Calculated properties

NiIrMo (#11) / PBEsol / lowest q = 0 optical phonon frequency ν_opt (minus sign if imaginary) 122.6 cm⁻¹
Pb11Sn2Si (#160) / PET-MAD-S 1.6 (machine-learned potential) / lowest q = 0 optical phonon frequency ν_opt (minus sign if imaginary) 11.83 cm⁻¹
V3NiN (Pm-3m) / MACE-MPA-0 (machine-learned potential) / lowest q = 0 optical phonon frequency ν_opt (minus sign if imaginary) 121.4 cm⁻¹
Pd8AgGe2 (C2/m) / MACE-MPA-0 (machine-learned potential) / lowest q = 0 optical phonon frequency ν_opt (minus sign if imaginary) 58.42 cm⁻¹